CuDy₂Ga (space group P4/mmm) by LDA+U (remark: not the ground state) => magnetization M 2.60 Bohr magnetons per atom
Cd3ZnSeTe3 (space group Pmm2), Al substituting for Cd (next to 1 Se and 3 Te), 1 in 12 by LDA (remark: doubtful: it includes the strain energy of another functional's geometry) => substitution energy 0.43 eV
AuBaGeIn₂ (space group I4mm), (100) surface plane, thickness t = 9.3 Å by HSEsol => calculated band-gap energy 0.00 eV
F₂O₃Sr₄ (space group C2/m), (010) surface plane, thickness t = 3.6 Å by HSE06 => ionization potential (IP) 4.10 eV
Mg6S5Se (space group C2/m), Te substituting for Se, 1 in 6 by HSE06 => substitution energy 1.47 eV
Ba₄CaO₁₂Ta₃ (space group Im-3m) by r2SCAN => D(E) averaged from about 0.4 eV below to about 0.4 eV above EF 0.252 states/eV per atom
TaCo6Al (space group P-6m2) by PBEsol => D(E) averaged from about 0.4 eV below to about 0.4 eV above EF 1.271 states/eV per atom, spin polarization ratio near the Fermi energy -41.61 %, maximum spin magnetic moment on a single atom 1.028 μB
KPrS₂ (space group R-3m), (11-20) surface plane, thickness t = 4.1 Å by r2SCAN => calculated band-gap energy 0.90 eV
Pt₂Te (space group P6₃/mmc) by HSE06 => D(E) averaged from about 0.2 eV below to about 0.2 eV above EF 0.397 states/eV per atom
In₅NP₄ (space group R3m), (11-20) surface plane, thickness t = 8.1 Å by vdW-DF3-opt2 => conduction band minimum below the vacuum level 4.64 eV
Rb3TaSe2Po2 (space group Fmm2), (110) surface, 8.5 Å film by PBEsol => γ_surf 0.16 J m-2
ReS₄W (space group Cm), sheet, 2 monolayers by MS-PBEl => calculated band-gap energy 0.00 eV
scheelite LuO₄V, Lu-site Ta, 1 out of 4 by PBEsol+SOC => total spin moment ms of the cell 1.988 μB, maximum spin magnetic moment on a single atom 0.795 μB, maximum absolute site-resolved orbital moment m_orb 0.014 μB
TiTaWAl (space group F-43m), (110) surface, 6.7 Å film by PET-OMat-S (machine-learned potential) => γ_surf 2.18 J m-2
TaW2CN2 (space group P3m1), neutral W vacancy (next to 6 N), 24-atom cell, from the pure elements by PBEsol => E_f 0.51 eV
Ge₃RuSr (space group I4mm), (100) surface plane, thickness t = 6.6 Å by r2SCAN => γ_surf 0.93 J m-2
Hf₄SSe (space group P-6m2), S-site Cl, 1 out of 4 by r2SCAN+SOC => D(E) averaged from about 0.4 eV below to about 0.4 eV above EF 0.520 states/eV per atom
AsLa₂Se (space group I4₁/amd) by PBEsol => D(E) averaged from about 0.4 eV below to about 0.4 eV above EF 0.425 states/eV per atom
Au₄CaPt₂ (space group I4/mmm) by PBEsol => formation enthalpy -0.36 eV atom⁻¹
Ag₃Au₅Ca₂In₄Mg₂ (space group Cm) by mBEEF (remark: doubtful: it includes the strain energy of another functional's geometry) => mixing enthalpy with respect to R-3m CaMgAu₄In₂ and R-3m CaMgAg₄In₂ -26.96 meV per atom
FePd2Ni5 (space group I4/mmm) by r2SCAN => magnetization M 0.89 Bohr magnetons per atom
Cl₄CrRb₂ (space group I4/mmm), (100) surface plane, thickness t = 9.9 Å by vdW-DF-cx => γ_surf 0.32 J m-2
S₂Se₄W₃ (space group P-6m2) by r2SCAN+rVV10 => a-axis length 3.258 Å, c 20.01 Å, density ρ 8.411 g/cm^3, average nearest-neighbour interatomic distance 2.493 Å, Se–neighbour distance averaged over the 3 closest atoms 2.525 Å
L10 RhV, (101) surface plane, thickness t = 10.8 Å by rev-vdW-DF2 (remark: doubtful: the cells may differ in a second way, such as a distortion that only some of them made, so their differences needn't come from the stated change) => D(E) averaged from about 0.2 eV below to about 0.2 eV above EF 0.919 states/eV per atom
Cr₂O₄Ti (space group C2/c), neutral Ti vacancy, 28-atom supercell by r2SCAN+rVV10 => total spin moment ms of the cell 0.000 μB, maximum spin magnetic moment on a single atom 3.052 μB
C₂P₂Ti₃V (space group P3m1) by LDA => D(E) averaged from about 0.4 eV below to about 0.4 eV above EF 0.477 states/eV per atom
Ni2AlP (space group P21/c), (010) surface, 5.4 Å film by r2SCAN+rVV10 (remark: doubtful) => D(E) averaged from about 0.2 eV below to about 0.2 eV above EF 0.434 states/eV per atom
Ag₂GeSSe₂ (space group Cmc2₁), Ge-site Sb, 1 out of 6 by r2SCAN => substitution energy 0.73 eV
Al₃As₄Ga (space group Cm), Ga-site Ge (site 1 of 2), 1 out of 4 by r2SCAN (remark: doubtful: the moment doesn't fit the electron count, so bands are partly filled on this k-mesh) => total spin moment ms of the cell 0.776 μB, maximum spin magnetic moment on a single atom 0.116 μB
CoPdAu2In (space group P3m1), neutral In-on-Au antisite (11-fold site), 30-atom cell, from the pure elements by PBEsol (remark: doubtful) => E_f -0.03 eV
AsGaInN (space group P3m1), (11-20) surface plane, thickness t = 3.8 Å by WC (remark: doubtful: it includes the strain energy of another functional's geometry) => γ_surf 0.60 J m-2
AgAl₈Ni₆Pt (space group Cmmm), neutral Ni vacancy (site 3 of 3), 32-atom simulation cell, with respect to the elemental phases by HSE06 (remark: doubtful: it includes the strain energy of another functional's geometry) => E_f 1.29 eV